When trigonal MgZn<sub>5</sub>Te<sub>6</sub> [P3m1, No. 156] is calculated with PET-OMAD-S (machine-learned potential), the lowest optical phonon at the zone centre (negative if imaginary) is 23.44 cm⁻¹. When rhombohedral RbYIn<sub>2</sub>Br<sub>6</sub> [R3, No. 146] (constrained to the RbYIn<sub>2</sub>Cl<sub>6</sub> lattice) is calculated with DFT-r2SCAN, the lowest optical phonon at the zone centre (negative if imaginary) is 37.10 cm⁻¹, the mean electronic relative permittivity is 4.014 and the long-wavelength refractive index (mean over directions) is 2.004.